Computed values

## IrRuSc$_{2}$(110) (space group Fm-3m), 4.5 Å film
r2SCAN results
average DOS within approximately ±0.2 eV of the Fermi level: 1.040 states/eV per atom

## TcRb$_{2}$Cl$_{2}$Br$_{4}$(101) (space group I4/mmm), 11.7 Å film
LDA results
average DOS within approximately ±0.2 eV of the Fermi level: 1.169 states/eV per atom

## Al$_{3}$Fe$_{2}$(001) (space group I4/mmm), 14.2 Å film
WC results
average DOS within approximately ±0.2 eV of the Fermi level: 0.826 states/eV per atom
largest local magnetic moment (spin contribution): 0.016 μB

## CoLaGe$_{2}$(001) (space group Cmcm), 12.6 Å film
r2SCAN results
average DOS within approximately ±0.2 eV of the Fermi level: 0.711 states/eV per atom

## PdIr$_{2}$Fe(11-20) (space group R3m), 4.0 Å film
HISS results
average DOS within approximately ±0.2 eV of the Fermi level: 0.312 states/eV per atom
spin polarisation of the electronic states near the Fermi level: 33.91 %
largest local magnetic moment (spin contribution): 3.580 μB

## MnTiSc$_{2}$Si$_{2}$(001) (space group P-4m2), 14.1 Å film
PBEsol results
average DOS within approximately ±0.2 eV of the Fermi level: 0.875 states/eV per atom
spin polarisation of the electronic states near the Fermi level: -7.06 %
largest local magnetic moment (spin contribution): 1.594 μB

## Cu$_{2}$NiCo$_{4}$(11-20) (space group R3m), 4.9 Å film
PBEsol results
average DOS within approximately ±0.2 eV of the Fermi level: 1.069 states/eV per atom
largest local magnetic moment (spin contribution): 1.884 μB

## PtVHf$_{2}$(110) (space group P4/mmm), 6.9 Å film
BLYP results
average DOS within approximately ±0.2 eV of the Fermi level: 1.155 states/eV per atom
spin polarisation of the electronic states near the Fermi level: -19.87 %
largest local magnetic moment (spin contribution): 2.341 μB

## Ti$_{4}$C$_{3}$O(11-20) (space group R-3m), 7.6 Å film
LDA results
average DOS within approximately ±0.2 eV of the Fermi level: 0.379 states/eV per atom

## tetragonal BaGePdSi2 (space group I4mm, no. 107), (100) slab, 8.8 Å film
r2SCAN results
remark: doubtful
average DOS within approximately ±0.2 eV of the Fermi level: 0.366 states/eV per atom

## Y2Pt2In3 (space group C2/m), (100) surface, 9.5 Å film
r2SCAN results
average DOS within approximately ±0.2 eV of the Fermi level: 0.615 states/eV per atom

## PtNi, (001) thin film, about 8 Å thick, with Fe for the outermost Ni
GAM results
average DOS within approximately ±0.2 eV of the Fermi level: 0.913 states/eV per atom
spin polarisation of the electronic states near the Fermi level: -63.41 %
largest local magnetic moment (spin contribution): 3.338 μB

## Cu$_{3}$SrGe$_{2}$(100) (space group C2/m), 14.2 Å film
BEEF-vdW results
average DOS within approximately ±0.2 eV of the Fermi level: 0.327 states/eV per atom

## CuSc$_{4}$Mg$_{3}$ (space group P4/mmm)
HSE06 results
average DOS within approximately ±0.2 eV of the Fermi level: 0.604 states/eV per atom

## MoV$_{6}$(11-20) (space group R-3), 11.1 Å film
SCAN+rVV10 results
average DOS within approximately ±0.2 eV of the Fermi level: 1.439 states/eV per atom

## Zn$_{4}$Ru(110) (space group I4/m), 13.2 Å film
HSE06 results
average DOS within approximately ±0.2 eV of the Fermi level: 0.168 states/eV per atom

## Zn$_{2}$Ti$_{3}$O(001) (space group P4$_{1}$32), 8.4 Å film
HISS results
average DOS within approximately ±0.2 eV of the Fermi level: 0.376 states/eV per atom

## Al$_{4}$CuNi (space group P-3m1)
HSE06 results
average DOS within approximately ±0.2 eV of the Fermi level: 0.253 states/eV per atom

## Hf2NbCN2 (space group I4mm), (110) surface, 6.7 Å film
HSE06 results
average DOS within approximately ±0.2 eV of the Fermi level: 0.197 states/eV per atom

## VHf$_{2}$Te$_{6}$ (space group C2/m), ultrathin sheet, 2 layers
HSE06+D3(BJ) results
remark: doubtful
average DOS within approximately ±0.2 eV of the Fermi level: 0.165 states/eV per atom

## Al$_{3}$Ni$_{3}$PtCo(110) (space group P4mm), 8.0 Å film
HSE06 results
average DOS within approximately ±0.2 eV of the Fermi level: 0.349 states/eV per atom

## Zr2Pt2Ga (space group C2/c), (010) surface, 8.4 Å film
vdW-DF2 results
average DOS within approximately ±0.2 eV of the Fermi level: 0.901 states/eV per atom

## AlCu$_{2}$Co$_{2}$(10-11) (space group R-3m), 4.4 Å film
r2SCAN results
average DOS within approximately ±0.2 eV of the Fermi level: 0.530 states/eV per atom
spin polarisation of the electronic states near the Fermi level: -37.61 %
largest local magnetic moment (spin contribution): 1.908 μB

## Rh$_{5}$V$_{4}$(100) (space group I4/mmm), 8.0 Å film
r2SCAN+D3(BJ) results
average DOS within approximately ±0.2 eV of the Fermi level: 1.272 states/eV per atom